Compound & Space group & Functional & Result \\
\hline
Ti3V3Ir2 & R32 & r2SCAN meta-GGA & Ti-3d N(E$_{F}$) per eV per Ti atom 0.68; V-3d N(E$_{F}$) per eV per V atom 0.90; Ir-5d N(E$_{F}$) per eV per Ir atom 0.30 \\
ordered PtGa$_{0.75}$Al$_{0.25}$ & R3 & r2SCAN meta-GGA & Pt-5d N(E$_{F}$) per eV per Pt atom 0.16; Ga-4s N(E$_{F}$) per eV per Ga atom 0.038; Ga-4p N(E$_{F}$) per eV per Ga atom 0.17; Al-3p N(E$_{F}$) per eV per Al atom 0.16 \\